Simulation summary

Formula  Symmetry  System  Theory  Remark  Result
Pt3Pd  I4/mmm  (001) biaxial strain, ε_∥ = +3%, ε_⊥ = 0  AM05  -  DOS near E_F (about ±0.2 eV) 1.921 states/eV per atom; average Fermi velocity 2.879 10⁵ m/s; total energy per atom referenced to zero strain 41.94 meV atom⁻¹; average in-plane stress (σ_xx + σ_yy)/2 (tensile > 0) 14.16 GPa
IrAu3  I4/mmm  -  HSE03  -  DOS near E_F (about ±0.2 eV) 0.744 states/eV per atom; average Fermi velocity 3.082 10⁵ m/s
ordered Ta0.5Nb1.5Au  Amm2  -  r²SCAN+D3(BJ)-ATM+SOC  -  DOS near E_F (about ±0.2 eV) 0.591 states/eV per atom
ordered Ga0.25In0.75As  P-3m1  shear strain of +4.5% between the [1-100] and [0001] directions  LDA  doubtful  DOS near E_F (about ±0.2 eV) 0.440 states/eV per atom
MgTiPd2  Fm-3m  -  LDA  -  DOS near E_F (about ±0.2 eV) 0.854 states/eV per atom; average Fermi velocity 3.776 10⁵ m/s
Hf8Pd  I4/mmm  -  LDA  -  DOS near E_F (about ±0.2 eV) 1.192 states/eV per atom
Ta2Ti3Mn  R-3m  -  HSE06  doubtful: the k-mesh, or the interpolation on it, may be too coarse  DOS near E_F (about ±0.2 eV) 0.646 states/eV per atom
Pd4CuGaP  P4/mmm  -  HSE06  -  DOS near E_F (about ±0.2 eV) 0.364 states/eV per atom
Sc2Pt4Cu2B  I4/mmm  -  r²SCAN+SOC  -  DOS near E_F (about ±0.2 eV) 0.524 states/eV per atom
PdTe  Cmcm  -  r²SCAN+SOC  -  DOS near E_F (about ±0.2 eV) 0.416 states/eV per atom; average Fermi velocity 5.495 10⁵ m/s
SiTe  F-43m  -  rSCAN  -  DOS near E_F (about ±0.2 eV) 0.448 states/eV per atom; average Fermi velocity 5.252 10⁵ m/s
SrAgP  P-6m2  -  rSCAN  -  DOS near E_F (about ±0.2 eV) 0.117 states/eV per atom